According to HSE06 hybrid DFT, substitutional O on the C site next to substitutional Sc on the Si site (O_C–Sc_Si) in 4H-silicon carbide (4H polytype, charge 0, spin 1/2, on the hexagonal site of C and the quasi-cubic site of Si, about C1 symmetry, nucleus: Si with 4 C at 1.87 to 1.89 Å, 2.92 Å from the atom with the most spin) (remark: the isotropic part lacks core polarization) has a ²⁹Si HFC Axx (principal value of smallest magnitude) of -44.7 MHz, a ²⁹Si hyperfine parameter A2 (principal values ordered by magnitude) of -45.9 MHz and a ²⁹Si HF tensor principal value Aii (largest in magnitude) of -55.3 MHz.